First-principles data

With LDA (VWN), we obtain for tetragonal HfSb2 in P4/nmm a density of states within about 0.2 eV of the Fermi level of 0.381 states/eV per atom. Calculations on tetragonal ZrW3Ge2 in I4mm with MVS yield a density of states within about 0.2 eV of the Fermi level of 0.309 states/eV per atom. With WC, we obtain for orthorhombic ZnAlB4 in Immm a density of states within about 0.2 eV of the Fermi level of 0.136 states/eV per atom. With DFT-PBEsol, we obtain for IrPtCu2Al4 in Cmm2 a density of states within about 0.2 eV of the Fermi level of 0.272 states/eV per atom. Calculations on tetragonal VPt2 in I4/mmm with DFT-r2SCAN yield a density of states within about 0.2 eV of the Fermi level of 0.592 states/eV per atom and a mean Fermi velocity of 3.630 10⁵ m/s. Calculations on trigonal WTiSi3C5 in P3m1 with WC yield a density of states within about 0.2 eV of the Fermi level of 0.336 states/eV per atom. With DFT (LDA), we obtain for orthorhombic TiNbNi in Ima2 a density of states within about 0.2 eV of the Fermi level of 1.091 states/eV per atom. Calculations on tetragonal TaNi6Sn in P4/mmm with DFT (LDA) yield a density of states within about 0.2 eV of the Fermi level of 0.570 states/eV per atom. With MN12-L, we obtain for rhombohedral GaAlNP in R3m a density of states within about 0.2 eV of the Fermi level of 0.051 states/eV per atom. With optB88-vdW, we obtain for β-MgAgSb in P4/nmm (+1.5% biaxial strain in the (100) plane) a density of states within about 0.2 eV of the Fermi level of 0.154 states/eV per atom, an energy relative to the unstrained cell of 2.599 meV/atom and a mean in-plane stress, positive in tension of 1.281 GPa. With DFT-r2SCAN, we obtain for trigonal La2AgIn3 in P3m1 (at 1.5 GPa) a density of states within about 0.2 eV of the Fermi level of 0.158 states/eV per atom. With r²SCAN+SOC, we obtain for tetragonal TaRu5Si4 in P4/mmm (remark: doubtful) a density of states within about 0.2 eV of the Fermi level of 0.306 states/eV per atom. Calculations on trigonal Ta2ZrWC2 in P3m1 (on the lattice of Ta2NbWC2) with MS-B86bl yield a density of states within about 0.2 eV of the Fermi level of 0.274 states/eV per atom. With DFT-PBEsol, we obtain for trigonal BaLaPt2Zn2 in P-3m1 (remark: doubtful) a density of states within about 0.2 eV of the Fermi level of 0.570 states/eV per atom. With PBEsol+SOC, we obtain for tetragonal Pb2FeO2F2 in I4/mmm a density of states within about 0.2 eV of the Fermi level of 0.300 states/eV per atom, a largest spin moment on one atom of 3.134 μB and a largest orbital moment on one atom, in size of 0.069 μB. With HSE12s, we obtain for tetragonal NiAu3 in P4/mmm a density of states within about 0.2 eV of the Fermi level of 0.306 states/eV per atom and a mean Fermi velocity of 8.194 10⁵ m/s. Calculations on orthorhombic Ti3Ir2CuGa2Al in Amm2 with DFT-HSE06 yield a density of states within about 0.2 eV of the Fermi level of 0.261 states/eV per atom. Calculations on rhombohedral Ta3C2 in R-3m with HISS+SOC yield a density of states within about 0.2 eV of the Fermi level of 0.210 states/eV per atom. With DFT-PBEsol, we obtain for monoclinic GeVCSn in Cc (at 5 GPa) a density of states within about 0.2 eV of the Fermi level of 0.474 states/eV per atom. Calculations on tetragonal MnRh2Al3 in P4/mmm with TPSS yield a density of states within about 0.2 eV of the Fermi level of 0.322 states/eV per atom, a spin polarisation near the Fermi level of 2.07 % and a largest spin moment on one atom of 2.330 μB. With DFT-PBEsol, we obtain for rhombohedral NiMoO3 in R-3 a density of states within about 0.2 eV of the Fermi level of 0.369 states/eV per atom, a spin polarisation near the Fermi level of 31.52 % and a largest spin moment on one atom of 1.087 μB. With SOGGA11, we obtain for rhombohedral AuAlF6 in R-3 (on the lattice of CuAlF6) (remark: doubtful: a missing or small moment may come from starting with too little spin, or none) a density of states within about 0.2 eV of the Fermi level of 1.315 states/eV per atom. Calculations on SrAuCuSi2 in I-4m2 (+1.6% uniaxial strain along [001], other dimensions held) with DFT-HSE06 yield a density of states within about 0.2 eV of the Fermi level of 0.262 states/eV per atom, an energy relative to the unstrained cell of 2.691 meV/atom and a uniaxial stress, positive in tension of 2.563 GPa. With rev-vdW-DF2, we obtain for BaAuGaGe2 in I-4m2 a density of states within about 0.2 eV of the Fermi level of 0.269 states/eV per atom.